{"formula": "ruthenium (0001) bearing a complete H adlayer in the fcc positions", "case": "O atom (in C9H24NO3Si, which has no bond to the surface; bonded to C and Si; one of 3 alike) of reacted (3-aminopropyl)triethoxysilane (turned into C9H24NO3Si (with H from the slab, with no bond to the surface)), coverage 0.63 per nm²", "xc": "r²SCAN+rVV10", "remark": "other products may be lower", "bond length d(O-C) [Å]": 1.43, "bond length d(O-Si) [Å]": 1.63, "height above the topmost non-hydrogen atom of the adsorbate-free surface [Å]": 6.4}
{"formula": "Ir(111) with one fcc-bound O atom per four top-layer Ir atoms (2×2 periodicity)", "case": "O atom (in C2H5O; bonded to C, and to Ir of the surface) of reacted Si(OEt)4 (split into C6H15O3Si (on Ir and O) and C2H5O (on Ir)), coverage 0.98 per nm²", "xc": "r²SCAN+rVV10", "remark": "other products may be lower", "bond length d(O-C) [Å]": 1.40, "oxygen–iridium bond distance to the surface [Å]": 1.96, "height above the topmost non-hydrogen atom of the adsorbate-free surface [Å]": 0.8}
{"formula": "4H-SiC", "sg": "P63mc", "case": "interstitial O, 4H polytype, charge 0, Cs symmetry", "xc": "PBEsol at r²SCAN's lattice", "O–C bond length at the defect [Å]": 1.409}
{"formula": "adsorbate-free Rh(111)", "case": "O atom (in CO; bonded to C; one of 2 alike) of reacted W(CO)6 (split into C4O4W (on Rh) and 2 × CO (on Rh)), coverage 1.01 per nm²", "xc": "r²SCAN+rVV10", "remark": "other products may be lower", "bond length d(O-C) [Å]": 1.18, "height above the topmost non-hydrogen atom of the adsorbate-free surface [Å]": 2.6}
{"formula": "bare (0001) surface of α-Al2O3", "case": "O atom (bonded to C, and to Al of the surface; one of 2 alike) of intact adsorbed CoCp(CO)2, coverage 0.73 per nm²", "xc": "r²SCAN+rVV10", "bond length d(O-C) [Å]": 1.17, "oxygen–aluminum bond distance to the surface [Å]": 2.01, "height above the topmost non-hydrogen atom of the adsorbate-free surface [Å]": 2.2}
{"formula": "α-cristobalite SiO2(101) with 4.9 Q³ silanols/nm²", "case": "O atom (bonded to C and Nb; one of 5 alike) of intact adsorbed Nb(OEt)5, coverage 0.61 per nm²", "xc": "r²SCAN+rVV10", "bond length d(O-C) [Å]": 1.40, "bond length d(O-Nb) [Å]": 1.91, "height above the topmost non-hydrogen atom of the adsorbate-free surface [Å]": 2.6}
{"formula": "H-terminated Si(100)-(2×1) (one H per dimer atom)", "case": "O atom (in C7H7O; bonded to C, and to Si of the surface) of reacted benzaldehyde (turned into C7H7O (with H from the slab, on Si)), coverage 0.85 per nm²", "xc": "r²SCAN+rVV10", "remark": "other products may be lower", "bond length d(O-C) [Å]": 1.42, "oxygen–silicon bond distance to the surface [Å]": 1.65, "height above the topmost non-hydrogen atom of the adsorbate-free surface [Å]": 1.6}
{"formula": "amorphous HfO2 surface at a coverage of 6.7 OH per nm²", "case": "O atom (bonded to C, and to 2 Hf of the surface) of intact adsorbed acetone, coverage 0.84 per nm²", "xc": "r²SCAN+rVV10", "remark": "one small patch, and a learned potential made the glass; a bond of the surface opens", "bond length d(O-C) [Å]": 1.40, "shortest O–Hf bond length to the surface [Å]": 2.15, "distance from O to the farthest surface Hf atom bonded to it [Å]": 2.27, "height above the topmost non-hydrogen atom of the adsorbate-free surface [Å]": -1.8}
{"formula": "bare W(110)", "case": "O atom (bonded to C, and to 3 W of the surface) of intact adsorbed acetone, coverage 0.88 per nm²", "xc": "r²SCAN+rVV10", "bond length d(O-C) [Å]": 1.50, "shortest O–W bond length to the surface [Å]": 2.12, "distance from O to the farthest surface W atom bonded to it [Å]": 2.34, "height above the topmost non-hydrogen atom of the adsorbate-free surface [Å]": 1.4}
{"formula": "bare, unpassivated amorphous InGaZnO4", "case": "O atom (bonded to C, and to Zn of the surface) of intact adsorbed acetic acid, coverage 0.86 per nm²", "xc": "r²SCAN+rVV10", "remark": "one small patch, and a learned potential made the glass; at best metastable, as a reacted form is lower", "bond length d(O-C) [Å]": 1.26, "oxygen–zinc bond distance to the surface [Å]": 1.99, "height above the topmost non-hydrogen atom of the adsorbate-free surface [Å]": 0.2}
{"formula": "bare (0001) β-Si3N4", "case": "O atom (bonded to C, and to Si of the surface) of intact adsorbed acetic acid, coverage 0.67 per nm²", "xc": "r²SCAN+rVV10", "remark": "the surface is metastable, as it has a lower form; at best metastable, as a reacted form is lower", "bond length d(O-C) [Å]": 1.39, "oxygen–silicon bond distance to the surface [Å]": 1.65, "height above the topmost non-hydrogen atom of the adsorbate-free surface [Å]": 0.9}
{"formula": "hydroxylated monoclinic ZrO2(-111), with 4.5 bridging OH per nm²", "case": "O atom (in C6H18N3O3Zr; bonded to C and O) of the adsorbed product of the step O-Zr(NMe2)3* + O3 → O-Zr(NMe2)2(NMeCH2-OOOH)* (earlier: Zr(NMe2)4 binds at O-H and loses NMe2 as HNMe2), coverage 0.75 per nm²", "xc": "r²SCAN+rVV10", "remark": "the product may have lower forms", "bond length d(O-C) [Å]": 1.45, "bond length d(O-O) [Å]": 1.47, "height above the topmost non-hydrogen atom of the adsorbate-free surface [Å]": 1.4}
{"formula": "p(2×1)-O/Mo(110) (0.5 ML, threefold hollow)", "case": "O atom (in CO; bonded to C) of reacted tricarbonyl(1,3-cyclohexadiene)ruthenium (split into C8H8O2Ru (on Mo and O) and CO (on Mo)), coverage 0.89 per nm²", "xc": "r²SCAN+rVV10", "remark": "other products may be lower", "bond length d(O-C) [Å]": 1.17, "height above the topmost non-hydrogen atom of the adsorbate-free surface [Å]": 1.7}
{"formula": "gaseous dicarbonyl(cyclopentadienyl)(ethyl)ruthenium (RuCpEt(CO)2)", "case": "O atom (bonded to C; one of 2 alike), isolated molecule", "xc": "r²SCAN+rVV10", "bond length d(O-C) [Å]": 1.15}
{"formula": "gaseous (cyclopentadienyl)trimethoxotitanium (TiCp(OMe)3)", "case": "O atom (bonded to C and Ti; one of 3 alike), isolated molecule", "xc": "r²SCAN+rVV10", "bond length d(O-C) [Å]": 1.39, "bond length d(O-Ti) [Å]": 1.82}
{"formula": "bare NiSi(010), in the setting Pnma, whose b is the shortest axis", "case": "O atom (bonded to C; one of 2 alike) of intact adsorbed CoCp(CO)2, coverage 0.89 per nm²", "xc": "r²SCAN+rVV10", "remark": "the thin slab distorts; the surface is metastable, as it has a lower form; partly dissociated, with a bond stretched by over 18%; a bond of the surface opens", "bond length d(O-C) [Å]": 1.18, "height above the topmost non-hydrogen atom of the adsorbate-free surface [Å]": 2.6}